HSE06+D3(BJ) run on MgHg2ZnO4 [Pmm2] finished: computed band gap = 0.0 eV
HSE06 run on tetragonal perovskite strontium molybdate(IV) finished: density of states within about 0.4 eV of the Fermi level = 0.274 states/eV per atom
r²SCAN run on YAsTe [Pnma], strained +4.5% in shear between [001] and [100] (remark: doubtful: the cells may differ in a second way, such as a distortion that only some of them made, so their differences needn't come from the stated change) finished: mean distance to the nearest neighbour = 2.909 Å, shortest distance from Y to its first shell of neighbours = 3.054 Å, longest distance from Y to its first shell of neighbours = 3.373 Å
HSE06+BSE run on Li₃CrH₆ [C2/m] finished: binding energy of the lowest direct exciton = 1.738 eV, energy of the lowest bright exciton = 3.162 eV
PBEsol+SOC run on ilmenite nickel titanate, pressurized to 4 GPa finished: largest spin moment on one atom = 1.492 μB, largest orbital moment on one atom, in size = 0.140 μB [experiment: NiTiO3 (R-3) at ambient pressure: ordered moment 2.3 μB (for Ni, neutron diffraction)]
optB88-vdW run on LaAgIn₅ [P4/mmm] finished: density of states within about 0.2 eV of the Fermi level = 0.454 states/eV per atom
HSE06 run on LuSiNO₂ [Imma], lattice parameters set to LuTiNO₂ values finished: computed band gap = 2.6 eV
r²SCAN+rVV10 run on WTiMo₂Te₈ [Imm2], under uniaxial strain of +2.4% in the [010] direction, other dimensions fixed finished: mean distance to the nearest neighbour = 2.735 Å, shortest distance from Mo to its first shell of neighbours = 2.732 Å, longest distance from Mo to its first shell of neighbours = 2.738 Å
N12 run on ordered Cd₀.₅Zn₀.₅S [P4/mmm] finished: density of states within about 0.2 eV of the Fermi level = 0.177 states/eV per atom, mean Fermi velocity = 2.829 10⁵ m/s, shear modulus (Hill average) = 38.48 GPa, Young's modulus (Hill average) = 100.2 GPa, elastic constant C11 = 137.2 GPa, elastic constant C12 = 52.56 GPa
MVS run on BiSbO₄ (bismuth antimonate) [Cmc2₁] finished: mean electron mass = 1.87 electron masses
EAM (force field) run on Ti3MoCu3 [R3m] finished: lowest optical phonon at the zone centre (negative if imaginary) = 43.33 cm⁻¹
PBEsol run on KAgC₂N₂ [R3̄m] finished: mean electron mass = 0.82 electron masses
r²SCAN run on calcite-type nickel carbonate (remark: not the ground state) finished: lattice constant a = 4.598 Å, lattice constant c = 14.61 Å, density = 4.422 g/cm³, mean distance to the nearest neighbour = 1.444 Å, shortest distance from Ni to its first shell of neighbours = 2.065 Å, longest distance from Ni to its first shell of neighbours = 2.065 Å [experiment: a = 4.598, c = 14.723 Å (calcite type, 299 K, X-ray diffraction), density 4.39 g/cm³ (298 K)]
r²SCAN run on ordered Mg₀.₂Cd₀.₄Zn₀.₄O [C222] finished: median energy of the optical transitions = 6.628 eV, energy relative to the I-4m2 order = -2.712 meV/atom
N12 run on ZrW₂O₈ (zirconium tungstate) [P3̄m1] (remark: doubtful) finished: hole mass (harmonic mean over directions) = 4.507 m_e
HSE06+D3 run on W2SSe2Te [P3m1], +1.6% biaxial strain in the (0001) plane finished: lattice constant a = 3.338 Å, lattice constant c = 13.19 Å, density = 8.941 g/cm³, mean distance to the nearest neighbour = 2.521 Å, shortest distance from W to its first shell of neighbours = 2.430 Å, longest distance from W to its first shell of neighbours = 2.687 Å